Calculated properties

According to r2SCAN+rVV10, the reaction Sc* + 3 F* + 2 SiBr4(g) → Sc vacancy + ScFBr2(g) + 2 SiFBr3(g) at a top Sc atom (originally bonded to 5 F) on five-coordinate site of ScF3(100) (1.62 nm² cell) (remark: this method missed its lab check on which materials etch; the vacancy's form may be peculiar to r2SCAN+rVV10) has a ΔE_rxn per atom removed (overall reaction) of 4.48 eV.

At the RPBE//r2SCAN+rVV10 level, the reaction Zr* + 4 F* + CH3OH(g) → Zr vacancy + ZrF3(OCH3)(g) + HF(g) at a top Zr atom (originally bonded to 6 F) on β-ZrF4(-111) (1.80 nm² cell) (remark: r2SCAN+rVV10 missed its lab check on which materials etch) shows a ΔE_rxn per atom removed (overall reaction) of 0.94 eV.

At the rev-vdW-DF2//r2SCAN+rVV10 level, the etch reaction GaF3(s) + 2 Hacac(g) → GaF(acac)2(g) + 2 HF(g) of bulk GaF3 crystal in R-3c (remark: only r2SCAN+rVV10 has a lab check's verdict) shows a ΔE_rxn per atom removed (overall reaction) of 1.38 eV.

According to RPBE//r2SCAN+rVV10, the reaction Ru* + Hhfac(g) → Ru(hfac)(g) + 0.5 H2(g) at the added Ru atom (originally bonded to 3 Ru) on Ru(0001) with an adatom (1.57 nm² cell) (remark: not checked against measurements; another spin state is close in energy; its electronic state is in doubt) has a ΔE_rxn per atom removed (overall reaction) of 2.66 eV.

At the RPBE//r2SCAN+rVV10 level, the reaction Al* + 3 F* + HCl(g) → Al vacancy + AlF2Cl(g) + HF(g) at a top Al atom (originally bonded to 2 O and 2 F) on amorphous Al2O3 surface with an F coverage of 7.2 nm⁻² (1.11 nm² cell) (remark: r2SCAN+rVV10 missed its lab check on which materials etch; one patch of a glass that a learned potential made; the surface is metastable, as it has a lower form) shows a ΔE_rxn per atom removed (overall reaction) of 1.95 eV.

At the RPBE//r2SCAN+rVV10 level, the reaction Hf* + 4 Hhfac(g) → Hf vacancy holding 4 H + Hf(hfac)4(g) at a top Hf atom (originally bonded to 5 O) on bare amorphous HfO2 (1.19 nm² cell) (remark: r2SCAN+rVV10 missed its lab check on which materials etch; one patch of a glass that a learned potential made) shows a ΔE_rxn per atom removed (overall reaction) of -2.53 eV.

According to rev-vdW-DF2//r2SCAN+rVV10, the reaction Al* + 3 F* + SiI4(g) → Al vacancy + AlF2I(g) + SiFI3(g) at a top Al atom (originally bonded to 5 F) on fivefold-coordinated site on the α-AlF3 (01-12) surface (1.92 nm² cell) (remark: r2SCAN+rVV10 missed its lab check on which materials etch) has a ΔE_rxn per atom removed (overall reaction) of 4.60 eV.

At the r2SCAN+rVV10 level, the reaction La* + 3 F* + 2 Hacac(g) → La vacancy + LaF(acac)2(g) + 2 HF(g) at a top La atom (originally bonded to 9 F) on (0001) facet of LaF3 (1.33 nm² cell) (remark: this method missed its lab check on which materials etch) shows a ΔE_rxn per atom removed (overall reaction) of 5.69 eV.

At the r2SCAN+rVV10 level, the etch reaction HfF4(s) + HCl(g) → HfF3Cl(g) + HF(g) of bulk HfF4 crystal in C2/c shows a ΔE_rxn per atom removed (overall reaction) of 2.91 eV.

According to ωB97M-V//r2SCAN+rVV10, the reaction Ga* + 3 HCl(g) + TMEDA(g) → Ga vacancy holding 3 H + GaCl3(TMEDA)(g) (TMEDA = tetramethylethylenediamine) at a top Ga atom (originally bonded to 3 O) on bare beta-Ga2O3(010) (1.37 nm² cell) (remark: not checked against measurements; the surface is metastable, as it has a lower form) has a ΔE_rxn per atom removed (overall reaction) of -5.60 eV.

According to ωB97M-V//r2SCAN+rVV10, the reaction In* + 3 F* + 3 HCl(g) → In vacancy + InCl3(g) + 3 HF(g) at a top In atom (originally bonded to 6 F) on InF3(01-12) (1.17 nm² cell) (remark: r2SCAN+rVV10 missed its lab check on which materials etch) has a ΔE_rxn per atom removed (overall reaction) of 2.97 eV.

According to ωB97M-V//r2SCAN+rVV10, the reaction Zn* + 2 F* + TMEDA(g) → Zn vacancy + ZnF2(TMEDA)(g) (TMEDA = tetramethylethylenediamine) at a top Zn atom (originally bonded to 4 F and 1 O) on fluorinated wurtzite ZnO(10-10), with 11.9 F per nm² (1.34 nm² cell) (remark: not checked against measurements; the surface is metastable, as it has a lower form) has a ΔE_rxn per atom removed (overall reaction) of 0.80 eV.

At the rev-vdW-DF2//r2SCAN+rVV10 level, the reaction Cu* + Htfac(g) → Cu(tfac)(g) + 0.5 H2(g) (tfac = trifluoroacetylacetonate) at the added Cu atom (originally bonded to 3 Cu) on Cu(111) with an adatom (1.37 nm² cell) (remark: not checked against measurements) shows a ΔE_rxn per atom removed (overall reaction) of 1.36 eV.

At the r2SCAN+rVV10 level, the reaction Sn* + 4 F* + 2 HCl(g) → Sn vacancy + SnF2Cl2(g) + 2 HF(g) at a top Sn atom (originally bonded to 5 O and 1 F) on fluorinated rutile SnO2(110), with 9.3 F per nm² (1.29 nm² cell) (remark: this method missed its lab check on which materials etch; sensitive to the slab's thickness) shows a ΔE_rxn per atom removed (overall reaction) of 5.16 eV.

At the HSE06-D3(BJ)//r2SCAN+rVV10 level, the reaction Hf* + 4 F* + 3 Hhfac(g) → Hf vacancy + HfF(hfac)3(g) + 3 HF(g) at a top Hf atom (originally bonded to 6 F) on (100) facet of HfF4 (1.52 nm² cell) (remark: r2SCAN+rVV10 missed its lab check on which materials etch) shows a ΔE_rxn per atom removed (overall reaction) of 2.77 eV.

At the r2SCAN+rVV10 level, the reaction Mg* + 2 Cl* + 2 H(Me2amd)(g) → Mg vacancy + Mg(Me2amd)2(g) + 2 HCl(g) (Me2amd = N,N'-dimethylacetamidinate) at a top Mg atom (originally bonded to 5 Cl) on (10-14) facet of MgCl2 (1.56 nm² cell) (remark: this method missed its lab check on which materials etch) shows a ΔE_rxn per atom removed (overall reaction) of 3.96 eV.

At the HSE06-D3(BJ)//r2SCAN+rVV10 level, the reaction Ni* + 2 Cl* + 2 PF3(g) → Ni vacancy + NiCl2(PF3)2(g) at a top Ni atom (originally bonded to 5 Cl) on (10-14) facet of NiCl2 (1.44 nm² cell) (remark: not checked against measurements) shows a ΔE_rxn per atom removed (overall reaction) of 1.90 eV.

At the HSE06-D3(BJ)//r2SCAN+rVV10 level, the etch reaction CoCl2(s) + 2 THF(g) → CoCl2(THF)2(g) of bulk CoCl2 crystal in R-3m (remark: only r2SCAN+rVV10 has a lab check's verdict) shows a ΔE_rxn per atom removed (overall reaction) of 0.39 eV.

According to HSE06-D3(BJ)//r2SCAN+rVV10, the etch reaction YF3(s) + Hacac(g) → YF2(acac)(g) + HF(g) of bulk YF3 crystal in Pnma (remark: only r2SCAN+rVV10 has a lab check's verdict) has a ΔE_rxn per atom removed (overall reaction) of 3.64 eV.

At the RPBE//r2SCAN+rVV10 level, the reaction Mg* + 2 F* + TMEDA(g) → Mg vacancy + MgF2(TMEDA)(g) (TMEDA = tetramethylethylenediamine) at a top Mg atom (originally bonded to 5 F) on (110) facet of MgF2 (1.58 nm² cell) (remark: not checked against measurements) shows a ΔE_rxn per atom removed (overall reaction) of 2.72 eV.

According to ωB97M-V//r2SCAN+rVV10, the reaction Sn* + 4 F* + pyridine(g) → Sn vacancy + SnF4(py)(g) (py = pyridine) at a top Sn atom (originally bonded to 6 F) on (001) facet of SnF4 (1.65 nm² cell) (remark: not checked against measurements) has a ΔE_rxn per atom removed (overall reaction) of 2.93 eV.

According to rev-vdW-DF2//r2SCAN+rVV10, the reaction Ca* + 2 F* + 2 SiCl4(g) → Ca vacancy + CaCl2(g) + 2 SiFCl3(g) at a top Ca atom (originally bonded to 7 F) on (111) facet of CaF2 (1.52 nm² cell) (remark: r2SCAN+rVV10 missed its lab check on which materials etch) has a ΔE_rxn per atom removed (overall reaction) of 4.70 eV.

According to rev-vdW-DF2//r2SCAN+rVV10, the reaction In* + 3 F* + 2 HI(g) → In vacancy + InFI2(g) + 2 HF(g) at a top In atom (originally bonded to 3 O and 3 F) on fluorinated bixbyite In2O3(111), F areal density 3.4 × 10¹⁴ cm⁻² (1.78 nm² cell) (remark: r2SCAN+rVV10 missed its lab check on which materials etch) has a ΔE_rxn per atom removed (overall reaction) of 3.61 eV.